1. Se_N substitutional at an N dangling-bond site with two Si and one Ga neighbour, near a Si3N4/polar-face Al0.25Ga0.75N interface, 1.4 Å into amorphous Si3N4 from interface 1 (metal-polar Al0.25Ga0.75N(0001)/Si3N4): r2SCAN meta-GGA (remark: one site in one model; not checked against measurements) passivation reaction energy (negative if exothermic) exchanging atoms with trigonal Se and N2 molecules (Fermi level at mid-gap of Al0.25Ga0.75N) -0.01 eV
2. atomic I adsorbed on Al-terminated D023-ZrAl3(110): detailed balance with unit sticking on RPBE//rev-vdW-DF2 (remark: the same calculation in rev-vdW-DF2 missed its lab check on binding energies) log10 of the desorption rate constant in s⁻¹ (200 °C) -14.3, log10 of the desorption rate constant in s⁻¹ (300 °C) -9.4, log10 of the desorption rate constant in s⁻¹ (400 °C) -5.9